crystal, case, method, remark, harmonic normal-mode frequency [1/cm], anharmonic frequency (Morse estimate) [1/cm], "harmonic freq. (deuterated, H → D) [1/cm]"
Si(001)-2x1 with a chemisorbed H layer, "band of the symmetric B-H stretch of BH2 bonded to two Si (one mode per cell) at the reacting site after the step BH3(g) + H* → BH2* + H2(g) (at a surface Si atom), 2.4 nm² cell", r²SCAN+rVV10, the product may have lower forms, 2464, 2360, 1783